Computed values

When an O atom (bonded to 3 In and 1 Zn; 3.02 Å from the defect) at interstitial H (charge +1; as a hydroxyl; nearest metals Zn at 2.3 Å, Ga at 2.4 Å, Zn at 2.8 Å, In at 3.0 Å and Ga at 3.1 Å) in a-InGaZnO₄ is calculated with DFT (r2SCAN) (remark: not checked against measurements; a learned potential made the glass; the structure isn't a minimum in HSE06; includes a lasting rearrangement of the glass; without the cell's charged background, about 0.2 eV higher per unit of positive charge; with the core hole its sign may differ), the initial-state O 1s core-level binding energy shift relative to the O average in the defect-free film is -0.03 eV and the initial-state oxygen 1s core-electron binding energy minus that of the same atom without the defect is 0.09 eV.